According to DFT (r2SCAN), NbW2 (Fd-3m, No. 227) has a crystal density of 14.63 g/cm3, a mean nearest-neighbour (NN) spacing of 2.796 Å, a lattice constant a of 7.478 Å and an avg. NN distance at the W site (6 neighbors) of 2.644 Å.
At the HSE12s level, VTa2NbC4 (Cmmm, No. 65) shows an electronic density of states near the Fermi level (within about 0.2 eV) of 0.322 states/eV per atom.
According to LDA (VWN), Cd2PtAg (Pmmm, No. 47) has an electronic density of states near the Fermi level (within about 0.2 eV) of 0.326 states/eV per atom and a Fermi-surface average of vF of 9.635 10⁵ m/s.
At the r²SCAN+SOC level, WAu2Ag (P4/mmm, No. 123) shows a ΔEf of 0.2 eV/atom.
At the DFT (r2SCAN) level, Be3ZnSe4 (P-43m, No. 215) shows a mean atomic volume of 19 Å3/atom.
According to hybrid DFT (HSE06), Rb2VI3F (Immm) has a ΔEf of -1.8 eV/atom.
At the rSCAN level, GaIn2AlN4 (Cmmm, No. 65) shows a calculated minimum direct band gap of 1.143 eV.
At the DFT (r2SCAN) level, Sr2CdO3 (Imm2, No. 44) ((001) plane strained biaxially by +2.4%) shows a mean atomic volume of 16 Å3/atom.
At the SevenNet-0 (machine-learned potential) level, CrAl2Ga2 (Fmmm, No. 69) shows a bulk modulus of 109 GPa.
At the DFT (PBEsol) level, Rb3ClI2 (P-3m1, No. 164) shows a directional harmonic mean hole mass ⟨1/mh*⟩⁻¹ of 1.308 m0, a modulus of rigidity (Hill average) of 6.11 GPa, a VRH Young's modulus of 15.75 GPa, an elastic constant C11 of 19.89 GPa and an elastic constant C12 of 7.16 GPa.
At the hybrid DFT (HSE06) level, Ti2TaMoNb2C6 (C2) shows a mean atomic volume of 11 Å3/atom.
According to DFT (PBEsol), TiVNi2Si4 (P4/mmm, No. 123) (remark: without LO-TO splitting) has a highest optical phonon frequency at Γ of 407 1/cm.
According to DFT (PBEsol), Sc3Te2Se (P-3m1, No. 164) (-4.5% axial strain along [0001] at fixed cross-section) has an electronic density of states near the Fermi level (within about 0.2 eV) of 0.650 states/eV per atom, a strain-induced change in total energy of 15.48 meV/atom and a uniaxial stress (tension positive) of -5.047 GPa.
According to PET-MAD-S 1.6 (machine-learned potential), Y2CF2 (P-3m1, No. 164) has a mean atomic volume of 15 Å3/atom.
At the hybrid DFT (HSE06) level, ScAgPdIn (I-4m2, No. 119) (in the ScIrPdIn lattice) shows a calculated VBM–CBM gap of 0.0 eV.
According to PBEsol+SOC, GeSn2 (P3m1, No. 156) (remark: doubtful: it includes the strain energy of another functional's geometry) has a ΔEf of 0.1 eV/atom.